Relaxed structures from a DFT study of H2O2 adsorbed on Mo(110) precovered with 12.5 CO per nm²

They can include metastable forms and reference structures, such as a clean host or a free molecule. Learned potentials proposed many of the starting structures, and made any amorphous part.

A slab (C14H2Mo64O16), relaxed in rev-vdW-DF2 with the first 32 atoms held:
96
Lattice="10.9074 0 0 -3.6358 10.2836 0 0 0 25" pbc="T T F"
Mo 0 0 6
Mo 2.727 0 6
Mo 5.454 0 6
Mo 8.181 0 6
Mo -0.909 2.571 6
Mo 1.818 2.571 6
Mo 4.545 2.571 6
Mo 7.272 2.571 6
Mo -1.818 5.142 6
Mo 0.909 5.142 6
Mo 3.636 5.142 6
Mo 6.363 5.142 6
Mo -2.727 7.713 6
Mo 0 7.713 6
Mo 2.727 7.713 6
Mo 5.454 7.713 6
Mo 0.909 1.285 8.226
Mo 3.636 1.285 8.226
Mo 6.363 1.285 8.226
Mo 9.089 1.285 8.226
Mo 0 3.856 8.226
Mo 2.727 3.856 8.226
Mo 5.454 3.856 8.226
Mo 8.181 3.856 8.226
Mo -0.909 6.427 8.226
Mo 1.818 6.427 8.226
Mo 4.545 6.427 8.226
Mo 7.272 6.427 8.226
Mo -1.818 8.998 8.226
Mo 0.909 8.998 8.226
Mo 3.636 8.998 8.226
Mo 6.363 8.998 8.226
Mo 5.44 0.019 10.438
Mo 10.893 0.019 10.438
Mo 0.013 7.695 10.436
Mo 5.468 7.696 10.436
Mo -0.898 2.562 10.457
Mo 1.816 2.588 10.473
Mo 4.555 2.562 10.457
Mo 7.27 2.588 10.473
Mo 3.637 5.126 10.473
Mo 9.091 5.125 10.474
Mo 0.897 5.152 10.456
Mo 6.351 5.152 10.456
Mo -2.711 7.729 10.453
Mo 2.743 7.729 10.454
Mo -0.925 10.269 10.454
Mo 4.529 10.269 10.454
Mo 2.727 3.857 12.63
Mo 8.181 3.857 12.631
Mo -1.818 9 12.612
Mo 0.909 9 12.622
Mo 3.635 9 12.613
Mo 6.362 9 12.622
Mo 0.916 1.259 12.709
Mo 3.649 1.323 12.681
Mo 6.37 1.259 12.709
Mo 9.102 1.322 12.68
Mo 1.805 6.395 12.678
Mo 7.26 6.395 12.676
Mo -0.916 6.457 12.71
Mo 4.537 6.455 12.71
Mo 0.001 3.858 12.778
Mo 5.457 3.859 12.776
C 1.566 0.447 14.449
C 1.114 3.223 14.403
C 6.565 3.229 14.406
C -1.125 4.507 14.394
C 4.314 4.52 14.375
C -1.574 7.272 14.444
C 3.879 7.271 14.443
C 7.02 0.448 14.45
C 4.167 1.568 14.643
C 9.624 1.558 14.64
C 1.266 6.178 14.633
C 6.725 6.177 14.63
C 0.899 9.015 14.678
C 6.353 9.008 14.679
O 1.442 3.127 15.523
O 6.9 3.132 15.523
O -1.452 4.602 15.516
O 3.978 4.608 15.497
O 1.747 0.161 15.565
O 7.201 0.161 15.566
O 3.697 7.547 15.563
O -1.758 7.559 15.56
O 4.314 1.692 15.782
O 9.773 1.679 15.779
O 1.121 6.062 15.774
O 6.579 6.062 15.771
O 0.897 9.017 15.828
O 6.349 9.009 15.828
H 3.982 5.427 17.613
O 5.437 4.343 18.11
H 6.344 4.71 18.104
O 4.675 5.565 18.291

A slab (C14H2Mo64O16), relaxed in rev-vdW-DF2 with the first 32 atoms held:
96
Lattice="10.9074 0 0 -3.6358 10.2836 0 0 0 25" pbc="T T F"
Mo 0 0 6
Mo 2.727 0 6
Mo 5.454 0 6
Mo 8.181 0 6
Mo -0.909 2.571 6
Mo 1.818 2.571 6
Mo 4.545 2.571 6
Mo 7.272 2.571 6
Mo -1.818 5.142 6
Mo 0.909 5.142 6
Mo 3.636 5.142 6
Mo 6.363 5.142 6
Mo -2.727 7.713 6
Mo 0 7.713 6
Mo 2.727 7.713 6
Mo 5.454 7.713 6
Mo 0.909 1.285 8.226
Mo 3.636 1.285 8.226
Mo 6.363 1.285 8.226
Mo 9.089 1.285 8.226
Mo 0 3.856 8.226
Mo 2.727 3.856 8.226
Mo 5.454 3.856 8.226
Mo 8.181 3.856 8.226
Mo -0.909 6.427 8.226
Mo 1.818 6.427 8.226
Mo 4.545 6.427 8.226
Mo 7.272 6.427 8.226
Mo -1.818 8.998 8.226
Mo 0.909 8.998 8.226
Mo 3.636 8.998 8.226
Mo 6.363 8.998 8.226
Mo 5.44 0.019 10.438
Mo 10.894 0.019 10.438
Mo 0.014 7.694 10.436
Mo 5.468 7.695 10.436
Mo -0.898 2.562 10.457
Mo 1.816 2.587 10.473
Mo 4.555 2.561 10.457
Mo 7.27 2.587 10.473
Mo 3.638 5.125 10.473
Mo 9.091 5.125 10.474
Mo 0.898 5.151 10.456
Mo 6.352 5.151 10.456
Mo -2.711 7.729 10.453
Mo 2.743 7.728 10.454
Mo -0.924 10.269 10.454
Mo 4.529 10.269 10.454
Mo 2.727 3.856 12.63
Mo 8.182 3.856 12.631
Mo -1.818 8.999 12.612
Mo 0.909 8.999 12.622
Mo 3.635 8.998 12.613
Mo 6.362 8.998 12.622
Mo 0.916 1.258 12.709
Mo 3.65 1.321 12.681
Mo 6.37 1.258 12.709
Mo 9.102 1.321 12.68
Mo 1.805 6.393 12.678
Mo 7.26 6.393 12.677
Mo -0.915 6.456 12.71
Mo 4.538 6.454 12.71
Mo 0.001 3.857 12.778
Mo 5.457 3.857 12.777
C 1.571 0.445 14.447
C 7.024 0.445 14.448
C 1.115 3.218 14.402
C 6.567 3.224 14.404
C -1.124 4.502 14.396
C 4.316 4.514 14.377
C -1.571 7.269 14.447
C 3.883 7.268 14.445
C 9.629 1.55 14.639
C 4.173 1.558 14.643
C 1.271 6.169 14.634
C 6.728 6.169 14.631
C 0.907 9.005 14.678
C 6.361 9 14.679
O 1.444 3.121 15.521
O 6.904 3.127 15.521
O -1.451 4.597 15.517
O 3.98 4.602 15.499
O 1.752 0.157 15.562
O 7.205 0.157 15.563
O 3.702 7.543 15.566
O -1.754 7.554 15.563
O 4.321 1.68 15.781
O 9.778 1.669 15.779
O 1.128 6.05 15.775
O 6.583 6.052 15.772
O 0.907 9.005 15.828
O 6.36 8.999 15.828
H 3.987 5.383 17.639
O 5.45 4.291 18.091
H 6.356 4.662 18.093
O 4.686 5.504 18.315

A slab (C14H2Mo64O16), relaxed in rev-vdW-DF2 with the first 32 atoms held:
96
Lattice="10.9074 0 0 -3.6358 10.2836 0 0 0 25" pbc="T T F"
Mo 0 0 6
Mo 2.727 0 6
Mo 5.454 0 6
Mo 8.181 0 6
Mo -0.909 2.571 6
Mo 1.818 2.571 6
Mo 4.545 2.571 6
Mo 7.272 2.571 6
Mo -1.818 5.142 6
Mo 0.909 5.142 6
Mo 3.636 5.142 6
Mo 6.363 5.142 6
Mo -2.727 7.713 6
Mo 0 7.713 6
Mo 2.727 7.713 6
Mo 5.454 7.713 6
Mo 0.909 1.285 8.226
Mo 3.636 1.285 8.226
Mo 6.363 1.285 8.226
Mo 9.089 1.285 8.226
Mo 0 3.856 8.226
Mo 2.727 3.856 8.226
Mo 5.454 3.856 8.226
Mo 8.181 3.856 8.226
Mo -0.909 6.427 8.226
Mo 1.818 6.427 8.226
Mo 4.545 6.427 8.226
Mo 7.272 6.427 8.226
Mo -1.818 8.998 8.226
Mo 0.909 8.998 8.226
Mo 3.636 8.998 8.226
Mo 6.363 8.998 8.226
Mo 5.44 0.018 10.437
Mo 10.893 0.019 10.438
Mo 0.014 7.694 10.437
Mo 5.468 7.695 10.437
Mo -0.898 2.561 10.457
Mo 1.816 2.587 10.472
Mo 4.555 2.561 10.456
Mo 7.27 2.588 10.474
Mo 3.638 5.125 10.473
Mo 9.09 5.125 10.473
Mo 0.898 5.152 10.456
Mo 6.352 5.152 10.457
Mo -2.711 7.728 10.454
Mo 2.743 7.728 10.455
Mo -0.925 10.268 10.453
Mo 4.529 10.269 10.454
Mo 2.728 3.857 12.63
Mo 8.181 3.857 12.632
Mo -1.817 8.999 12.612
Mo 0.91 8.998 12.622
Mo 3.636 8.998 12.613
Mo 6.363 8.998 12.622
Mo 0.917 1.259 12.709
Mo 3.65 1.321 12.678
Mo 6.37 1.257 12.71
Mo 9.102 1.321 12.681
Mo 1.805 6.393 12.68
Mo 7.26 6.393 12.68
Mo -0.916 6.456 12.709
Mo 4.537 6.453 12.712
Mo -0.002 3.858 12.774
Mo 5.457 3.857 12.776
C 1.575 0.449 14.447
C 7.029 0.45 14.449
C 1.128 3.219 14.384
C 6.569 3.226 14.403
C -1.116 4.498 14.399
C 4.323 4.515 14.378
C -1.57 7.27 14.446
C 3.885 7.271 14.447
C 4.18 1.565 14.632
C 9.639 1.552 14.638
C 1.274 6.173 14.638
C 6.728 6.17 14.639
C 0.906 9.011 14.679
C 6.365 9.003 14.678
O 1.461 3.128 15.505
O 6.895 3.128 15.523
O -1.441 4.594 15.52
O 4.006 4.603 15.509
O 1.759 0.162 15.563
O 7.212 0.165 15.565
O -1.752 7.557 15.562
O 3.703 7.557 15.564
O 4.327 1.696 15.771
O 9.793 1.671 15.777
O 1.128 6.052 15.778
O 6.575 6.053 15.778
O 0.905 9.015 15.828
O 6.367 9.005 15.827
H 3.174 3.671 17.315
O 2.461 2.22 18.28
O 2.894 3.604 18.252
H 1.831 2.267 19.026

A slab (C14H2Mo64O16), relaxed in rev-vdW-DF2 with the first 32 atoms held:
96
Lattice="10.9074 0 0 -3.6358 10.2836 0 0 0 25" pbc="T T F"
Mo 0 0 6
Mo 2.727 0 6
Mo 5.454 0 6
Mo 8.181 0 6
Mo -0.909 2.571 6
Mo 1.818 2.571 6
Mo 4.545 2.571 6
Mo 7.272 2.571 6
Mo -1.818 5.142 6
Mo 0.909 5.142 6
Mo 3.636 5.142 6
Mo 6.363 5.142 6
Mo -2.727 7.713 6
Mo 0 7.713 6
Mo 2.727 7.713 6
Mo 5.454 7.713 6
Mo 0.909 1.285 8.226
Mo 3.636 1.285 8.226
Mo 6.363 1.285 8.226
Mo 9.089 1.285 8.226
Mo 0 3.856 8.226
Mo 2.727 3.856 8.226
Mo 5.454 3.856 8.226
Mo 8.181 3.856 8.226
Mo -0.909 6.427 8.226
Mo 1.818 6.427 8.226
Mo 4.545 6.427 8.226
Mo 7.272 6.427 8.226
Mo -1.818 8.998 8.226
Mo 0.909 8.998 8.226
Mo 3.636 8.998 8.226
Mo 6.363 8.998 8.226
Mo 5.44 0.019 10.437
Mo 10.894 0.018 10.436
Mo 0.014 7.694 10.437
Mo 5.468 7.694 10.438
Mo -0.898 2.562 10.456
Mo 1.817 2.588 10.473
Mo 4.556 2.562 10.458
Mo 7.27 2.588 10.474
Mo 3.638 5.125 10.473
Mo 9.091 5.125 10.473
Mo 0.899 5.152 10.457
Mo 6.352 5.151 10.458
Mo -2.711 7.728 10.454
Mo 2.743 7.728 10.454
Mo -0.924 10.269 10.454
Mo 4.529 10.268 10.453
Mo 2.726 3.856 12.633
Mo 8.181 3.857 12.632
Mo -1.818 8.998 12.611
Mo 0.91 8.999 12.621
Mo 3.636 8.998 12.611
Mo 6.363 8.998 12.62
Mo 0.916 1.258 12.71
Mo 3.648 1.32 12.682
Mo 6.371 1.258 12.71
Mo 9.101 1.32 12.679
Mo 1.805 6.392 12.68
Mo 7.26 6.392 12.681
Mo -0.916 6.456 12.71
Mo 4.538 6.455 12.709
Mo -0.002 3.857 12.773
Mo 5.453 3.856 12.78
C 1.585 0.437 14.435
C 7.042 0.45 14.444
C 1.132 3.213 14.384
C 6.577 3.214 14.399
C -1.114 4.494 14.399
C 4.335 4.493 14.403
C -1.57 7.266 14.449
C 3.882 7.267 14.446
C 4.185 1.544 14.64
C 9.664 1.544 14.622
C 1.277 6.162 14.639
C 6.732 6.16 14.639
C 0.917 8.996 14.676
C 6.364 8.989 14.677
O 1.444 3.118 15.511
O 6.908 3.118 15.518
O -1.435 4.587 15.521
O 4.005 4.591 15.522
O 1.772 0.143 15.55
O 7.228 0.164 15.559
O -1.75 7.55 15.566
O 3.699 7.556 15.561
O 4.335 1.661 15.779
O 9.822 1.666 15.763
O 1.126 6.042 15.778
O 6.583 6.041 15.779
O 0.918 8.996 15.826
O 6.362 8.982 15.826
H 0.361 1.979 17.547
O 0.938 1.574 18.227
O 0.279 0.289 18.369
H -2.571 9.994 18.446

A slab (C14H2Mo64O16), relaxed in rev-vdW-DF2 with the first 32 atoms held:
96
Lattice="10.9074 0 0 -3.6358 10.2836 0 0 0 25" pbc="T T F"
Mo 0 0 6
Mo 2.727 0 6
Mo 5.454 0 6
Mo 8.181 0 6
Mo -0.909 2.571 6
Mo 1.818 2.571 6
Mo 4.545 2.571 6
Mo 7.272 2.571 6
Mo -1.818 5.142 6
Mo 0.909 5.142 6
Mo 3.636 5.142 6
Mo 6.363 5.142 6
Mo -2.727 7.713 6
Mo 0 7.713 6
Mo 2.727 7.713 6
Mo 5.454 7.713 6
Mo 0.909 1.285 8.226
Mo 3.636 1.285 8.226
Mo 6.363 1.285 8.226
Mo 9.089 1.285 8.226
Mo 0 3.856 8.226
Mo 2.727 3.856 8.226
Mo 5.454 3.856 8.226
Mo 8.181 3.856 8.226
Mo -0.909 6.427 8.226
Mo 1.818 6.427 8.226
Mo 4.545 6.427 8.226
Mo 7.272 6.427 8.226
Mo -1.818 8.998 8.226
Mo 0.909 8.998 8.226
Mo 3.636 8.998 8.226
Mo 6.363 8.998 8.226
Mo 5.44 0.019 10.437
Mo 10.894 0.019 10.436
Mo 0.014 7.694 10.436
Mo 5.468 7.694 10.437
Mo -0.898 2.562 10.456
Mo 1.817 2.588 10.474
Mo 4.556 2.562 10.458
Mo 7.27 2.588 10.474
Mo 3.638 5.125 10.474
Mo 9.091 5.125 10.474
Mo 0.898 5.152 10.457
Mo 6.352 5.151 10.458
Mo -2.711 7.727 10.453
Mo 2.743 7.728 10.454
Mo -0.925 10.269 10.453
Mo 4.529 10.268 10.453
Mo 2.727 3.857 12.632
Mo 8.181 3.857 12.632
Mo -1.818 8.998 12.61
Mo 0.91 8.998 12.621
Mo 3.636 8.998 12.611
Mo 6.363 8.999 12.619
Mo 0.917 1.258 12.71
Mo 3.648 1.32 12.682
Mo 6.37 1.258 12.71
Mo 9.102 1.32 12.679
Mo 1.806 6.393 12.68
Mo 7.26 6.393 12.68
Mo -0.916 6.455 12.711
Mo 4.538 6.456 12.709
Mo -0.001 3.857 12.775
Mo 5.454 3.856 12.779
C 1.586 0.442 14.434
C 7.032 0.447 14.446
C 1.125 3.219 14.393
C 6.576 3.216 14.399
C -1.116 4.499 14.398
C 4.336 4.497 14.402
C -1.572 7.269 14.446
C 3.884 7.269 14.447
C 4.183 1.548 14.64
C 9.642 1.55 14.631
C 1.276 6.168 14.639
C 6.73 6.164 14.639
C 0.91 9 14.676
C 6.368 8.996 14.674
O 1.775 0.147 15.55
O 1.454 3.125 15.514
O 6.907 3.119 15.518
O -1.439 4.593 15.521
O 4.007 4.595 15.521
O 7.216 0.16 15.561
O -1.754 7.556 15.563
O 3.702 7.558 15.562
O 4.333 1.665 15.779
O 9.791 1.672 15.772
O 1.125 6.05 15.778
O 6.581 6.046 15.778
O 0.907 9.001 15.826
O 6.371 8.991 15.824
H -2.551 10.072 17.782
H 0.104 2.09 18.041
O 0.929 1.605 18.247
O 0.408 0.252 18.316

A slab (C14H2Mo64O16), relaxed in rev-vdW-DF2 with the first 32 atoms held:
96
Lattice="10.9074 0 0 -3.6358 10.2836 0 0 0 25" pbc="T T F"
Mo 0 0 6
Mo 2.727 0 6
Mo 5.454 0 6
Mo 8.181 0 6
Mo -0.909 2.571 6
Mo 1.818 2.571 6
Mo 4.545 2.571 6
Mo 7.272 2.571 6
Mo -1.818 5.142 6
Mo 0.909 5.142 6
Mo 3.636 5.142 6
Mo 6.363 5.142 6
Mo -2.727 7.713 6
Mo 0 7.713 6
Mo 2.727 7.713 6
Mo 5.454 7.713 6
Mo 0.909 1.285 8.226
Mo 3.636 1.285 8.226
Mo 6.363 1.285 8.226
Mo 9.089 1.285 8.226
Mo 0 3.856 8.226
Mo 2.727 3.856 8.226
Mo 5.454 3.856 8.226
Mo 8.181 3.856 8.226
Mo -0.909 6.427 8.226
Mo 1.818 6.427 8.226
Mo 4.545 6.427 8.226
Mo 7.272 6.427 8.226
Mo -1.818 8.998 8.226
Mo 0.909 8.998 8.226
Mo 3.636 8.998 8.226
Mo 6.363 8.998 8.226
Mo 1.817 2.563 10.446
Mo 4.551 2.564 10.433
Mo 9.994 2.571 10.45
Mo 0.906 5.141 10.442
Mo 3.63 5.137 10.424
Mo 0.004 7.71 10.447
Mo 2.731 7.712 10.449
Mo 5.452 7.715 10.444
Mo -0.9 10.28 10.448
Mo 1.827 10.278 10.448
Mo 7.285 2.58 10.466
Mo 9.079 5.126 10.477
Mo 6.373 5.164 10.463
Mo 8.179 7.701 10.458
Mo -3.631 10.277 10.45
Mo 4.548 10.281 10.452
Mo 5.429 3.829 12.623
Mo 0.916 1.298 12.686
Mo 3.632 1.273 12.683
Mo 6.376 1.298 12.69
Mo 9.105 1.295 12.679
Mo 0.017 3.873 12.674
Mo 2.73 3.863 12.681
Mo 8.174 3.887 12.702
Mo -0.906 6.446 12.682
Mo 1.836 6.437 12.674
Mo 4.556 6.431 12.654
Mo 7.236 6.415 12.668
Mo -1.816 8.997 12.7
Mo 0.931 9.006 12.687
Mo 3.657 9.003 12.692
Mo 6.383 8.98 12.692
C 0.103 1.917 14.448
C 8.301 1.875 14.435
C 4.696 4.471 14.384
C -0.752 4.557 14.386
C 2.844 1.865 14.461
C 5.591 1.917 14.455
C 1.979 4.452 14.477
C 1.267 7.08 14.517
C 4.105 7.09 14.511
C -1.502 7.183 14.476
C 5.704 9.446 14.55
C -2.554 9.635 14.48
C 0.21 9.623 14.485
C 2.946 9.613 14.496
O 7.432 4.507 14.907
O 7.068 5.957 14.902
H 6.186 5.907 15.356
H 8.229 4.522 15.526
O -0.981 4.636 15.547
O 2.698 1.98 15.609
O 5.438 2.029 15.603
O -0.046 2.054 15.595
O 8.148 2.091 15.575
O 1.83 4.56 15.626
O 4.646 4.601 15.554
O -1.633 7.294 15.626
O 0.074 9.738 15.633
O 2.812 9.737 15.643
O -2.662 9.787 15.628
O 1.163 7.209 15.666
O 4.045 7.212 15.669
O 5.556 9.587 15.692
